DFT results

r²SCAN gives Zn on B's site in BN (F-43m) (charge -1) a distance from Zn to N (the 4 nearest N) of 1.82 Å and a stretching force constant between Zn and N (the 4 nearest N) of 18.6 eV/Å².
HSE06-D3(BJ)//r²SCAN+rVV10 predicts that the reaction Si2H6(g) + H* → SiH3* + SiH4(g) (exchange with a surface group; the molecule's Si atom gives one of its own H atoms to the leaving group, and takes the surface's) at a surface Si atom on H-terminated Si(001)-(2×1) under −1.5% in-plane strain (lateral cell area of 2.29 nm²) (remark: not checked against measurements) has an activation barrier (from the adsorbed state) of 1.86 eV, a transition-state energy (relative to the separated reactants) of 1.35 eV, a reverse barrier (from the adsorbed products) of 1.95 eV and an overall barrier (largest rise from any state to a later one, desorption included) of 1.86 eV.
rev-vdW-DF2//PBE0-D3(BJ) gives the gas-phase reaction IrO2 → Ir + O2 (remark: the same calculation in ωB97M-V missed its lab check on main-group barriers; the saddle lies below the separated products) an activation enthalpy at 298 K (one step) of 447.2 kJ/mol.
HSE06-D3(BJ)//r²SCAN+rVV10 gives the etch step (*O)3SiF + HF(g) + iPrOH(g) → (*O)2SiF2 + *OH + CH3(CH(CH3)(OH))(g) (HF breaking the Si-O back bond, with iPrOH as the proton's relay) on α-cristobalite SiO$_{2}$ cut along the (101) plane and hydroxylated to 4.9 Q³ Si–OH groups per nm² (1.63 nm² slab model) (remark: r2SCAN+rVV10 missed its lab check on barriers; a better way to the gas may need less; a higher saddle may lie on the way; a lower path may exist) an overall barrier (largest rise from any state to a later one, desorption included) of 1.56 eV.
HISS predicts that interstitial N in monoclinic HfO2 (P21/c) (net spin 1 μB at charge 0 and 0 μB at charge -1) (remark: such barriers missed their lab check, and real ones can be far lower) has a classical capture barrier from the configuration-coordinate curves (electron capture at charge 0) of 0.55 eV and a Marcus capture barrier (electron capture at charge 0) of 0.32 eV.
ωB97X-D3(BJ) gives gaseous RhF3⁻ (doublet, anion of: rhodium trifluoride) (remark: a ground state's spin is unsure) a Rh-F distance (center to ligand) of 1.933 Å, a smallest F-Rh-F angle of 95 degrees and a largest F-Rh-F angle of 171 degrees.
r²SCAN+rVV10//rev-vdW-DF2 predicts that SiCl3N(CH3)2 adsorbed on Si-terminated IrSi(011) (axes b < a < c) (remark: the same calculation in rev-vdW-DF2 missed its lab check on binding energies) has a harmonic free energy of adsorption at 10 Pa (200 °C) of 0.17 eV, a harmonic free energy of adsorption at 10 Pa (300 °C) of 0.47 eV and a harmonic free energy of adsorption at 10 Pa (400 °C) of 0.76 eV.
r²SCAN predicts that a Ga atom (bonded to 4 O; 3.01 Å from the defect) at an O vacancy holding two H (charge +2; as one H on metal and a hydroxyl; the missing O was bonded to 3 In and 1 Zn; nearest metals Zn at 1.7 Å, In at 2.2 Å, In at 2.3 Å, In at 2.5 Å and Zn at 3.0 Å) in amorphous InGaZnO$_{4}$ (remark: such values missed their lab check; a learned potential made the glass) has a quadrupole coupling C_Q of ⁷¹Ga of 8.7 MHz and a field-gradient asymmetry η of 0.28.
scalar-relativistic MP2 gives the isolated neutral Rb–Bi diatomic system (lowest-energy state found, classical scattering from the repulsive branch, as a function of c.m. collision energy) (remark: not checked against measurements) a momentum-transfer cross section (at 100 eV) of 5.89 Å², a momentum-transfer cross section (at 300 eV) of 3.66 Å², a momentum-transfer cross section (at 1000 eV) of 2.05 Å² and a momentum-transfer cross section (at 3000 eV) of 1.11 Å².
ωB97M-V//ωB97X-D3(BJ) predicts that the gas-phase dissociative ionization e⁻ + ZrCl2(NMe2)2 → ZrCl(NMe2)2⁺ + Cl + 2 e⁻ (remark: not checked against measurements) has a thermochemical threshold energy at 0 K of 11.17 eV.
CCSD(T)//ωB97X-D3(BJ) predicts that the gas-phase dissociation Te(OH)(OiPr) → Te(OH) + OiPr (remark: not checked against measurements) has a bond dissociation energy at 0 K of 2.56 eV.
r²SCAN+rVV10 predicts that free-standing 2H-WSe$_{2}$ monolayer with Fe at the W site (remark: such values missed their lab check) has a transition level above valence band (-1/-2) of 2.01 eV, a transition level below conduction band (-1/-2) of -0.31 eV and a transition level relative to the vacuum level (-1/-2) of -3.34 eV.
transition-state theory on rev-vdW-DF2//r²SCAN+rVV10 predicts that the reaction C2H3O2* → C2H3O* + O* at a full inhibitor layer of acetic acid (bound by AcOH → C2H3O2* + ½ H2; 6.8 per nm²) on bare (0001) face of cobalt (slab cell with a surface area of 1.47 nm²) (remark: r2SCAN+rVV10 missed its lab check on layers' densities and losses; other bonds change too) has a Arrhenius activation energy of the forward reaction (250 °C) of 1.00 eV, a log10 of the rate constant of the forward reaction in s⁻¹ (250 °C) of 3.6 and a log10 of the forward rate per site in s⁻¹, ignoring the reverse reaction (250 °C) of 3.6.
GGA-PBEsol gives perovskite CaTiO$_{3}$ with 2 Ca replaced by La and 2 Ti by Ga in a supercell of 8 formula units (one quasi-random cell, stress-free, space group Pm) (remark: not checked against measurements) a lowest zone-center optical phonon (40-atom cell, no LO-TO splitting) of 46 cm-1 and a highest zone-center optical phonon (40-atom cell, no LO-TO splitting) of 781 cm-1.
RPBE ΔSCF on r²SCAN+rVV10 geometries gives an F atom (bonded to C; one of 2 alike) of intact adsorbed CF2 on CoSi$_{2}$(111) (bare, Si-Co-Si termination) (coverage 0.91 × 10¹⁴ cm⁻²) (remark: its lab check passed, but had no case like this; at best metastable, as a reacted form is lower) a core-level F 1s binding energy (from the Fermi level, calibrated to one measured line) of 685.63 eV.
GGA-PBEsol gives an isolated Cu adatom at the A-type step (square microfacet) of Ru(0001) (remark: the same calculation in r2SCAN+rVV10 missed its lab check on metal adatoms) an adsorption energy at the step's foot, from the free atom (negative if bound) of -4.394 eV.
r²SCAN+rVV10 predicts that a bilayer of α-In2Se3 (fourfold side down) on α-In2Se3 (fourfold side up) in AcBbA CbBaC stacking (stacking sequence read from the bottom up, capital letters denote anions) (remark: not checked against measurements) has an energy relative to AcBbA BaAcB stacking of -0.95 meV per unit cell, an interlayer spacing between the facing atomic planes of 3.100 Å, an interlayer shear mode of rigid layers of 12.3 cm-1 and an interlayer breathing mode of rigid layers of 20.1 cm-1.
PBEsol + Boltzmann transport with a constant relaxation time gives LaRh6Ge4 (P-6m2) (r2SCAN structure) (remark: the same calculation in r2SCAN missed its lab check on Hall coefficients for a constant mean free path) an ordinary weak-field Hall coefficient at 295 K (negative if electron-like) (field along a) of 3.61 ×10⁻¹⁰ m³/C, an ordinary weak-field Hall coefficient at 295 K (negative if electron-like) (field along c) of -12.2 ×10⁻¹⁰ m³/C and an ordinary weak-field Hall coefficient at 295 K (negative if electron-like) (averaged over directions) of -1.68 ×10⁻¹⁰ m³/C.
PBE0-D3(BJ) predicts that gaseous V(NtBu)H3 has a V-N distance (centre to ligand) of 1.585 Å, a V-H distance (centre to ligand) of 1.640 Å, an intrinsic atomic orbital charge on the central V of 0.97 e and a Bader charge on the central V of 1.74 e.
LAK on r²SCAN geometries predicts that an O atom (bonded to 2 In and 1 Zn at 1.85 to 2.14 Å) in amorphous oxide with a metal composition of In:Ga:Zn = 2:3:1 (defect-free, melt-quenched sample 1) (remark: such values missed their lab check; a learned potential made the glass) has a quadrupole coupling C_Q of ¹⁷O of 2.82 MHz.
RPBE on rescaled r²SCAN geometries predicts that an isolated 1.8 nm thick (110) slab of cubic TiN (Fm-3m) (thickness of 12 atomic planes) (remark: this method missed its lab check on elements' work functions) has a work function of 2.92 eV.
transition-state theory on r²SCAN+rVV10 gives the reaction Hf(NMe2)4 → Hf(NMe2)3* + NMe2* (Hf(NMe2)4 = tetrakis(dimethylamido)hafnium) at a full inhibitor layer of thiophene (bound by thiophene → C4H4S*; 2.7 per nm²) on bare (110) face of tungsten (1.48 nm² surface unit cell, gas-phase pressure of 10 Pa) (remark: not checked against measurements; other bonds change too; the product can fall back, so it assumes a further step that takes 1 s; with estimated vibrations) a log10 of the net rate per site in s⁻¹, ignoring competing reactions (150 °C) of -14.5, a log10 of the net rate per site in s⁻¹, ignoring competing reactions (250 °C) of -13.1 and a log10 of the net rate per site in s⁻¹, ignoring competing reactions (350 °C) of -12.6.
detailed balance with unit sticking on r²SCAN+rVV10//rev-vdW-DF2 predicts that AlH2(CH3CH(CH3)O) adsorbed on Al-terminated γ-TiAl(110) (remark: the same calculation in rev-vdW-DF2 missed its lab check on binding energies; some starts fell apart, so it may be short-lived; the slab's lower magnetic state isn't used) has a log10 of the desorption rate constant in s⁻¹ (200 °C) of -9.3, a log10 of the desorption rate constant in s⁻¹ (300 °C) of -4.5 and a log10 of the desorption rate constant in s⁻¹ (400 °C) of -1.2.
optB88-vdW//rev-vdW-DF2 gives CO$_{2}$ adsorbed at the Ni-terminated (100) face of δ-Ni$_{2}$Si, with axes b < a < c (remark: the same calculation in rev-vdW-DF2 missed its lab check on binding energies) a harmonic free energy of adsorption at 10 Pa (200 °C) of 0.75 eV, a harmonic free energy of adsorption at 10 Pa (300 °C) of 0.99 eV and a harmonic free energy of adsorption at 10 Pa (400 °C) of 1.22 eV.
transition-state theory on HSE06-D3(BJ)//r²SCAN+rVV10 predicts that H2 adsorbed on amorphous Si3N4 with 4.3 NH2 and 4.3 NH per nm², carrying the product of RuO4 → RuO4* (with new covalent bonds) (slab cell with a surface area of 1.16 nm²) (remark: not checked against measurements; one patch of a glass that a learned potential made; the precursor's own reaction is doubtful; the slab has a lower form) has a Arrhenius activation energy of molecular desorption (250 °C) of 0.01 eV, a log10 of the rate constant of molecular desorption in s⁻¹ (150 °C) of 12.8, a log10 of the rate constant of molecular desorption in s⁻¹ (250 °C) of 12.8, a log10 of the rate constant of molecular desorption in s⁻¹ (350 °C) of 12.8 and a log10 of the rate constant of molecular desorption in s⁻¹ (450 °C) of 12.8.
scalar-relativistic r²SCAN predicts that the isolated neutral Cd–Ir diatomic system (lowest-lying electronic state obtained) has an energy of the next electron configuration found above the lowest (0.4 Å apart) of 0.04 eV, an energy of the next electron configuration found above the lowest (0.45 Å apart) of 0.33 eV, an energy of the next electron configuration found above the lowest (0.8 Å apart) of 0.94 eV, an energy of the next electron configuration found above the lowest (0.9 Å apart) of 0.33 eV, an energy of the next electron configuration found above the lowest (1 Å apart) of 0.12 eV and an energy of the next electron configuration found above the lowest (1.1 Å apart) of 0.17 eV.
GGA-PBEsol predicts that 8 F atoms per nm² between two CsCl-type RhAl(110) crystals (sequence from the lowest layer up, close-packed atomic rows parallel to each other) (remark: the same calculation in r2SCAN missed its lab check; an idealized interface; the parted faces rebuild; a lower structure may exist) has a work of separation (at the weakest cut) of 1.74 J/m².
RPBE gives the (11-20) twin boundary of WC-structured MoP (remark: not checked against measurements) a grain boundary energy of 0.830 J/m².
ωB97M-V/SMD//B3LYP-D4 with no outer waters and a literature proton hydration energy predicts that the reaction [SeO$_{3}$(OH)]⁻(aq) ⇌ [SeO$_{4}$]²⁻(aq) + H⁺(aq) (remark: this method missed its lab check; the method's mean absolute error on like measurements is 4.1 log units) has a pKa at 25 °C of 3.7 and a standard Gibbs energy of reaction at 25 °C of 21.2 kJ/mol.
r²SCAN predicts that an In atom (bonded to 5 O; 3.25 Å from the defect) at an O vacancy holding one H (charge +1; as H on metal; the missing O was bonded to 1 In, 2 Ga and 1 Zn; nearest metals Ga at 1.8 Å, Zn at 2.0 Å, Ga at 2.3 Å, In at 2.6 Å and In at 3.3 Å) in amorphous oxide with a metal composition of In:Ga:Zn = 2:1:3 (remark: not checked against measurements; a learned potential made the glass; without the cell's charged background, about 0.2 eV higher per unit of positive charge; with the core hole its sign may differ) has an initial-state In 1s binding-energy shift (relative to its element's mean in the defect-free film) of 0.32 eV and an initial-state In 1s binding-energy shift (relative to the same atom without the defect) of 0.16 eV.
r²SCAN on HSE06 geometries predicts that Al replacing In in cubic In$_{2}$O$_{3}$ (charge +1, spin 1/2, on the In site with 6 O at a mean 2.19 Å, about C2 symmetry, nucleus: In with 6 O at 2.12 to 2.24 Å, 5.1 Å from the atom with the most spin, mean of 2 alike) has a quadrupole coupling eQVzz/h of ¹¹⁵In of -128 MHz and a net spin on the atom (in its Voronoi cell) of 0.000 electrons.
ωB97M-V//ωB97X-D3(BJ) gives the gas-phase dissociation PH2Me⁺ → PH2⁺ + CH3 (remark: not checked against measurements) a dissociation energy at 0 K of 3.79 eV.